[r2SCAN] Hf₅BN₄ (No. 87), dilute solid solution of phosphorus: heat of solution of phosphorus on the nitrogen sublattice = -0.42 eV, heat of solution of phosphorus on the nitrogen sublattice at the solubility limit = 2.30 eV, volume change per P atom substituting for N = 12.0 Å^3